Relaxed structures from a DFT study of these cases, among others:
- a bilayer of GaSe-type GaInS2 (S-Ga-In-S from the bottom) on PtSe2 in AbC AbbA stacking; sites lettered from the bottom, anions in capitals, strained to a common lattice
- a bilayer of GaSe-type GaInS2 (S-Ga-In-S from the bottom) on PtSe2 in AbC BccB stacking; sites lettered from the bottom, anions in capitals, strained to a common lattice
- a bilayer of GaSe-type GaInS2 (S-Ga-In-S from the bottom) on PtSe2 midway between AbC AbbA and AbC BccB stacking; sites lettered from the bottom, anions in capitals, strained to a common lattice
- a bilayer of GaSe-type GaInS2 (S-Ga-In-S from the bottom) on PtSe2 in AbC CaaC stacking; sites lettered from the bottom, anions in capitals, strained to a common lattice
- a bilayer of GaSe-type GaInS2 (S-Ga-In-S from the bottom) on PtSe2 sliding from AbC AbbA to AbC BccB stacking; sites lettered from the bottom, anions in capitals, strained to a common lattice
- a bilayer of GaSe-type GaInS2 (S-Ga-In-S from the bottom) on PtSe2 with its upper layer shifted 1/6 of the cell's long diagonal from AbC CaaC stacking; sites lettered from the bottom, anions in capitals, strained to a common lattice
- a bilayer of GaSe-type GaInS2 (S-Ga-In-S from the bottom) on PtSe2 with its upper layer shifted 5/12 of the cell's long diagonal from AbC CaaC stacking; sites lettered from the bottom, anions in capitals, strained to a common lattice
- a bilayer of GaSe-type GaInS2 (S-Ga-In-S from the bottom) on PtSe2 with its upper layer shifted 7/12 of the cell's long diagonal from AbC CaaC stacking; sites lettered from the bottom, anions in capitals, strained to a common lattice

They can include metastable forms, forms that only their symmetry keeps from distorting, and reference structures, such as a clean host or a free molecule. Many lattices were held, and may come from another functional.

A free-standing sheet (1 Ga, 1 In, 1 Pt, 2 S and 2 Se atoms), relaxed in r2SCAN+rVV10:
7
Lattice="3.2026 -1.849 0 3.2026 1.849 0 0 0 25" pbc="T T F"
Se 0 0 6.792
Pt 2.135 0 8.112
Se 4.27 0 9.434
S 4.27 0 13.265
Ga 0 0 14.293
In 0 0 16.911
S 4.27 0 18.182

A free-standing sheet (1 Ga, 1 In, 1 Pt, 2 S and 2 Se atoms), relaxed in r2SCAN+rVV10 with the layers' lateral shift held:
7
Lattice="3.2026 -1.849 0 3.2026 1.849 0 0 0 25" pbc="T T F"
Se 0.001 0 6.948
Pt 2.137 0 8.269
Se 4.267 0 9.59
S 5.355 0 13.128
Ga 1.08 0 14.155
In 1.053 0 16.774
S 5.323 0 18.046

A free-standing sheet (1 Ga, 1 In, 1 Pt, 2 S and 2 Se atoms), relaxed in r2SCAN+rVV10:
7
Lattice="3.2026 -1.849 0 3.2026 1.849 0 0 0 25" pbc="T T F"
Se 0 0 7.185
Pt 2.135 0 8.509
Se 4.27 0 9.824
S 0 0 12.884
Ga 2.135 0 13.91
In 2.135 0 16.53
S 0 0 17.801

A free-standing sheet (1 Ga, 1 In, 1 Pt, 2 S and 2 Se atoms), relaxed in r2SCAN+rVV10 with the layers' lateral shift held:
7
Lattice="3.2026 -1.849 0 3.2026 1.849 0 0 0 25" pbc="T T F"
Se -0.001 0 7.135
Pt 2.133 0 8.458
Se 4.272 0 9.775
S 0.525 0 12.94
Ga 2.664 0 13.966
In 2.676 0 16.586
S 0.541 0 17.857

A free-standing sheet (1 Ga, 1 In, 1 Pt, 2 S and 2 Se atoms), relaxed in r2SCAN+rVV10 with the layers' lateral shift held:
7
Lattice="3.2026 -1.849 0 3.2026 1.849 0 0 0 25" pbc="T T F"
Se 0 0 7.088
Pt 2.134 0 8.41
Se 4.271 0 9.729
S 1.068 0 12.98
Ga 3.206 0 14.007
In 3.201 0 16.627
S 1.066 0 17.898

A free-standing sheet (1 Ga, 1 In, 1 Pt, 2 S and 2 Se atoms), relaxed in r2SCAN+rVV10 with the layers' lateral shift held:
7
Lattice="3.2026 -1.849 0 3.2026 1.849 0 0 0 25" pbc="T T F"
Se 0.001 0 7.097
Pt 2.135 0 8.419
Se 4.27 0 9.738
S 1.609 0 12.967
Ga 3.744 0 13.995
In 3.729 0 16.614
S 1.594 0 17.885

A free-standing sheet (1 Ga, 1 In, 1 Pt, 2 S and 2 Se atoms), relaxed in r2SCAN+rVV10:
7
Lattice="3.2026 -1.849 0 3.2026 1.849 0 0 0 25" pbc="T T F"
Se 0 0 7.114
Pt 2.135 0 8.436
Se 4.27 0 9.755
S 2.135 0 12.937
Ga 4.27 0 13.964
In 4.27 0 16.584
S 2.135 0 17.855

A free-standing sheet (1 Ga, 1 In, 1 Pt, 2 S and 2 Se atoms), relaxed in r2SCAN+rVV10 with the layers' lateral shift held:
7
Lattice="3.2026 -1.849 0 3.2026 1.849 0 0 0 25" pbc="T T F"
Se 6.404 0 6.947
Pt 2.134 0 8.268
Se 4.273 0 9.589
S 3.184 0 13.129
Ga 5.322 0 14.156
In 5.355 0 16.775
S 3.22 0 18.046

A free-standing sheet (1 Ga, 1 In, 1 Pt, 2 S and 2 Se atoms), relaxed in rev-vdW-DF2:
7
Lattice="3.2243 -1.8616 0 3.2243 1.8616 0 0 0 25" pbc="T T F"
Se 0 0 6.814
Pt 2.15 0 8.139
Se 4.299 0 9.465
S 4.299 0 13.207
Ga 0 0 14.254
In 0 0 16.888
S 4.299 0 18.174

A free-standing sheet (1 Ga, 1 In, 1 Pt, 2 S and 2 Se atoms), relaxed in rev-vdW-DF2 with the layers' lateral shift held:
7
Lattice="3.2243 -1.8616 0 3.2243 1.8616 0 0 0 25" pbc="T T F"
Se 0.001 0 6.972
Pt 2.152 0 8.298
Se 4.296 0 9.622
S 5.393 0 13.067
Ga 1.088 0 14.115
In 1.059 0 16.749
S 5.358 0 18.035

A free-standing sheet (1 Ga, 1 In, 1 Pt, 2 S and 2 Se atoms), relaxed in rev-vdW-DF2:
7
Lattice="3.2243 -1.8616 0 3.2243 1.8616 0 0 0 25" pbc="T T F"
Se 0 0 7.247
Pt 2.15 0 8.578
Se 4.299 0 9.894
S 0 0 12.793
Ga 2.15 0 13.84
In 2.15 0 16.476
S 0 0 17.762

A free-standing sheet (1 Ga, 1 In, 1 Pt, 2 S and 2 Se atoms), relaxed in rev-vdW-DF2 with the layers' lateral shift held:
7
Lattice="3.2243 -1.8616 0 3.2243 1.8616 0 0 0 25" pbc="T T F"
Se 6.448 0 7.181
Pt 2.147 0 8.51
Se 4.302 0 9.83
S 0.524 0 12.86
Ga 2.68 0 13.908
In 2.697 0 16.543
S 0.548 0 17.829

A free-standing sheet (1 Ga, 1 In, 1 Pt, 2 S and 2 Se atoms), relaxed in rev-vdW-DF2 with the layers' lateral shift held:
7
Lattice="3.2243 -1.8616 0 3.2243 1.8616 0 0 0 25" pbc="T T F"
Se 0 0 7.115
Pt 2.148 0 8.443
Se 4.301 0 9.764
S 1.072 0 12.915
Ga 3.225 0 13.964
In 3.225 0 16.599
S 1.076 0 17.884

A free-standing sheet (1 Ga, 1 In, 1 Pt, 2 S and 2 Se atoms), relaxed in rev-vdW-DF2 with the layers' lateral shift held:
7
Lattice="3.2243 -1.8616 0 3.2243 1.8616 0 0 0 25" pbc="T T F"
Se 0 0 7.114
Pt 2.149 0 8.441
Se 4.299 0 9.764
S 1.618 0 12.91
Ga 3.768 0 13.959
In 3.755 0 16.594
S 1.606 0 17.879

A free-standing sheet (1 Ga, 1 In, 1 Pt, 2 S and 2 Se atoms), relaxed in rev-vdW-DF2:
7
Lattice="3.2243 -1.8616 0 3.2243 1.8616 0 0 0 25" pbc="T T F"
Se 0 0 7.129
Pt 2.15 0 8.456
Se 4.299 0 9.779
S 2.15 0 12.881
Ga 4.299 0 13.93
In 4.299 0 16.565
S 2.15 0 17.851

A free-standing sheet (1 Ga, 1 In, 1 Pt, 2 S and 2 Se atoms), relaxed in rev-vdW-DF2 with the layers' lateral shift held:
7
Lattice="3.2243 -1.8616 0 3.2243 1.8616 0 0 0 25" pbc="T T F"
Se 6.447 0 6.964
Pt 2.148 0 8.289
Se 4.302 0 9.614
S 3.206 0 13.074
Ga 5.359 0 14.121
In 5.39 0 16.756
S 3.241 0 18.041

A free-standing sheet (1 Ga, 1 In, 1 Pt, 2 S and 2 Se atoms), relaxed in optB86b-vdW:
7
Lattice="3.2187 -1.8583 0 3.2187 1.8583 0 0 0 25" pbc="T T F"
Se 0 0 6.815
Pt 2.146 0 8.142
Se 4.292 0 9.471
S 4.292 0 13.207
Ga 0 0 14.256
In 0 0 16.885
S 4.292 0 18.174

A free-standing sheet (1 Ga, 1 In, 1 Pt, 2 S and 2 Se atoms), relaxed in optB86b-vdW with the layers' lateral shift held:
7
Lattice="3.2187 -1.8583 0 3.2187 1.8583 0 0 0 25" pbc="T T F"
Se 0.001 0 6.971
Pt 2.148 0 8.3
Se 4.288 0 9.626
S 5.385 0 13.07
Ga 1.087 0 14.119
In 1.056 0 16.748
S 5.347 0 18.037

A free-standing sheet (1 Ga, 1 In, 1 Pt, 2 S and 2 Se atoms), relaxed in optB86b-vdW:
7
Lattice="3.2187 -1.8583 0 3.2187 1.8583 0 0 0 25" pbc="T T F"
Se 0 0 7.236
Pt 2.146 0 8.569
Se 4.292 0 9.888
S 0 0 12.803
Ga 2.146 0 13.851
In 2.146 0 16.483
S 0 0 17.771

A free-standing sheet (1 Ga, 1 In, 1 Pt, 2 S and 2 Se atoms), relaxed in optB86b-vdW with the layers' lateral shift held:
7
Lattice="3.2187 -1.8583 0 3.2187 1.8583 0 0 0 25" pbc="T T F"
Se 6.437 0 7.174
Pt 2.144 0 8.505
Se 4.294 0 9.827
S 0.523 0 12.868
Ga 2.675 0 13.917
In 2.692 0 16.547
S 0.547 0 17.836

A free-standing sheet (1 Ga, 1 In, 1 Pt, 2 S and 2 Se atoms), relaxed in optB86b-vdW with the layers' lateral shift held:
7
Lattice="3.2187 -1.8583 0 3.2187 1.8583 0 0 0 25" pbc="T T F"
Se 0 0 7.11
Pt 2.144 0 8.44
Se 4.293 0 9.765
S 1.07 0 12.921
Ga 3.22 0 13.97
In 3.219 0 16.601
S 1.074 0 17.889

A free-standing sheet (1 Ga, 1 In, 1 Pt, 2 S and 2 Se atoms), relaxed in optB86b-vdW with the layers' lateral shift held:
7
Lattice="3.2187 -1.8583 0 3.2187 1.8583 0 0 0 25" pbc="T T F"
Se 0 0 7.112
Pt 2.145 0 8.441
Se 4.291 0 9.767
S 1.616 0 12.914
Ga 3.762 0 13.963
In 3.748 0 16.594
S 1.603 0 17.882

A free-standing sheet (1 Ga, 1 In, 1 Pt, 2 S and 2 Se atoms), relaxed in optB86b-vdW:
7
Lattice="3.2187 -1.8583 0 3.2187 1.8583 0 0 0 25" pbc="T T F"
Se 0 0 7.127
Pt 2.146 0 8.457
Se 4.292 0 9.782
S 2.146 0 12.884
Ga 4.292 0 13.934
In 4.292 0 16.565
S 2.146 0 17.853

A free-standing sheet (1 Ga, 1 In, 1 Pt, 2 S and 2 Se atoms), relaxed in optB86b-vdW with the layers' lateral shift held:
7
Lattice="3.2187 -1.8583 0 3.2187 1.8583 0 0 0 25" pbc="T T F"
Se 6.436 0 6.963
Pt 2.144 0 8.291
Se 4.294 0 9.619
S 3.199 0 13.076
Ga 5.349 0 14.125
In 5.382 0 16.754
S 3.236 0 18.043

A free-standing sheet (1 Ga, 1 In, 1 Pt, 2 S and 2 Se atoms), relaxed in LDA:
7
Lattice="3.1778 -1.8347 0 3.1778 1.8347 0 0 0 25" pbc="T T F"
Se 0 0 6.907
Pt 2.119 0 8.208
Se 4.237 0 9.51
S 4.237 0 13.211
Ga 0 0 14.238
In 0 0 16.82
S 4.237 0 18.086

A free-standing sheet (1 Ga, 1 In, 1 Pt, 2 S and 2 Se atoms), relaxed in LDA with the layers' lateral shift held:
7
Lattice="3.1778 -1.8347 0 3.1778 1.8347 0 0 0 25" pbc="T T F"
Se 0 0 7.076
Pt 2.12 0 8.378
Se 4.235 0 9.678
S 5.309 0 13.065
Ga 1.068 0 14.091
In 1.049 0 16.675
S 5.285 0 17.94

A free-standing sheet (1 Ga, 1 In, 1 Pt, 2 S and 2 Se atoms), relaxed in LDA:
7
Lattice="3.1778 -1.8347 0 3.1778 1.8347 0 0 0 25" pbc="T T F"
Se 0 0 7.439
Pt 2.119 0 8.748
Se 4.237 0 10.039
S 0 0 12.724
Ga 2.119 0 13.752
In 2.119 0 16.337
S 0 0 17.602

A free-standing sheet (1 Ga, 1 In, 1 Pt, 2 S and 2 Se atoms), relaxed in LDA with the layers' lateral shift held:
7
Lattice="3.1778 -1.8347 0 3.1778 1.8347 0 0 0 25" pbc="T T F"
Se 6.355 0 7.339
Pt 2.116 0 8.645
Se 4.24 0 9.94
S 0.515 0 12.817
Ga 2.641 0 13.845
In 2.659 0 16.43
S 0.541 0 17.695

A free-standing sheet (1 Ga, 1 In, 1 Pt, 2 S and 2 Se atoms), relaxed in LDA with the layers' lateral shift held:
7
Lattice="3.1778 -1.8347 0 3.1778 1.8347 0 0 0 25" pbc="T T F"
Se 0 0 7.248
Pt 2.117 0 8.552
Se 4.239 0 9.851
S 1.057 0 12.891
Ga 3.18 0 13.919
In 3.178 0 16.503
S 1.06 0 17.768

A free-standing sheet (1 Ga, 1 In, 1 Pt, 2 S and 2 Se atoms), relaxed in LDA with the layers' lateral shift held:
7
Lattice="3.1778 -1.8347 0 3.1778 1.8347 0 0 0 25" pbc="T T F"
Se 0 0 7.248
Pt 2.118 0 8.551
Se 4.237 0 9.851
S 1.594 0 12.886
Ga 3.714 0 13.914
In 3.701 0 16.498
S 1.583 0 17.763

A free-standing sheet (1 Ga, 1 In, 1 Pt, 2 S and 2 Se atoms), relaxed in LDA:
7
Lattice="3.1778 -1.8347 0 3.1778 1.8347 0 0 0 25" pbc="T T F"
Se 0 0 7.267
Pt 2.119 0 8.571
Se 4.237 0 9.871
S 2.119 0 12.853
Ga 4.237 0 13.882
In 4.237 0 16.466
S 2.119 0 17.732

A free-standing sheet (1 Ga, 1 In, 1 Pt, 2 S and 2 Se atoms), relaxed in LDA with the layers' lateral shift held:
7
Lattice="3.1778 -1.8347 0 3.1778 1.8347 0 0 0 25" pbc="T T F"
Se -0.001 0 7.07
Pt 2.117 0 8.371
Se 4.239 0 9.673
S 3.164 0 13.069
Ga 5.286 0 14.096
In 5.308 0 16.679
S 3.19 0 17.944

A free-standing sheet (1 Ga, 1 In, 1 Pt, 2 S and 2 Se atoms), relaxed in r2SCAN+rVV10 with the layers' lateral shift held:
7
Lattice="3.2026 -1.849 0 3.2026 1.849 0 0 0 25" pbc="T T F"
Se 3.203 1.848 7.02
Pt 2.134 -0.002 8.342
Se 4.271 0.003 9.662
S 1.068 0.444 13.043
Ga 3.205 0.449 14.071
In 3.201 0.478 16.69
S 1.066 0.478 17.961
